With HISS, we obtain for the KInSbH (11-20) surface (space group R3m, rhombohedral) (13.6 Å film) a valence band maximum below the vacuum level of 4.4 eV.